Calculated properties

Within harmonic transition-state theory on RPBE//rev-vdW-DF2, the decomposition of surface-bound CH3CH2I to surface-bound C2H5 and I on Mo(110) with 4.5 coadsorbed N(CH3)2 per nm² (1.12 nm² cell) (remark: the layer rearranges into a higher form than its reference, and a lower one may exist; the barrier may be too low, as DFT didn't follow the whole path) is found to have a log10 of the reverse rate constant in s⁻¹ at 300 °C, per site at unit coverages of 7.6.
Within harmonic transition-state theory on optB88-vdW//rev-vdW-DF2, the reaction Ru(C2H5)Cp(CO)2* + O* → Ru(C2H5)Cp(CO)* + CO2* on Ru(10-15) (remark: the same calculation in rev-vdW-DF2 missed its lab check on barriers; an adsorbate's ring lies on the surface, and has nearly left its metal; a lower path, on which other bonds change too, may exist; a much lower path may exist) is found to have a log10 of the reverse rate constant in s⁻¹ at 300 °C, per site at unit coverages of -11.9.
Within harmonic transition-state theory on optB88-vdW//rev-vdW-DF2, scission of surface-bound CHCC into surface-bound CH and C2 on the Si/Ti termination of Ti5Si3(0001) (remark: the same calculation in rev-vdW-DF2 missed its lab check on barriers; the program warned about an electronic state; an adsorbed atom has sunk below the surface) is found to have a log10 of the reverse rate constant in s⁻¹ at 300 °C, per site at unit coverages of -13.6.
the elementary step PtF6* + Zn* → PtF5* + ZnF* on Pt(111) was studied in harmonic transition-state theory on optB88-vdW//rev-vdW-DF2 (remark: the same calculation in rev-vdW-DF2 missed its lab check on barriers; a lower minimum than the products' lies just after the saddle; no saddle was found on the path), where its log10 of the reverse rate constant in s⁻¹ at 300 °C, per site at unit coverages equals -0.9.